NaOH·3H2O (space group #4) was studied in r2SCAN+rVV10, where its formation enthalpy equals -1.18 eV atom⁻¹.